Simulation summary

## interstitial O solute at the [001] Σ5 (310) symmetric tilt grain boundary in L1₂-structured Al3Sc, 1.06 nm² per solute atom
RPBE results
remark: not checked against measurements
Δ(2γ_int) per solute atom in the Rice-Wang model, solute in the as-cleaved position (negative = embrittling): -0.71 eV

## S at the [1-210](10-11) STGB in hcp Ru (tilt axis [1-210], boundary plane (10-11)), 0.66 nm² per solute atom
r2SCAN results
remark: only its sign was checked against measurements
effect of solute on work of separation, per solute atom, Rice-Wang (positive = cohesion-enhancing, negative = embrittling), ground-state solute site on either fracture surface: -4.16 eV
Δ(2γ_int), solute at its most stable site on either fracture surface: -1.01 J m⁻²

## grain-boundary Ti in fcc Al, S11 (113)[1-10] symmetric tilt boundary, 0.93 nm² per solute atom
RPBE results
remark: only its sign in r2SCAN was checked against measurements; may depend on the cell's size
effect of solute on work of separation, per solute atom, Rice-Wang (positive = cohesion-enhancing, negative = embrittling), ground-state solute site on either fracture surface: 0.05 eV

## molybdenum segregated at the Ru(0001)∥Si-terminated 3C-SiC(111) coincidence interface, Γ = 1/0.76 atoms/nm², 4:3 interface supercell, twisted by 30°, SiC lattice strained 1.4% and 1.4%
r2SCAN results
remark: this method missed its lab check; an idealized interface, with no sites tried inside the SiC
Rice-Wang ΔW_sep per solute, solute retained on the cleaved Ru surface (< 0 embrittling): 0.09 eV
ΔW_sep per unit area, solute staying with the Ru slab on separation: 0.02 J m⁻²